SmNbN2 (space group Pnma), (110) surface by r2SCAN -> workfunction 3.07 eV
Sm2RhAl4Ge2 (space group I4/mmm), (001) surface by r2SCAN -> workfunction 2.49 eV
CaTl2P2 (10-10) surface (space group P63/mmc, No. 194) by r2SCAN -> workfunction 3.98 eV
ZrNiAu (112) surface (space group Pnma, No. 62), no spin by r2SCAN -> workfunction 4.25 eV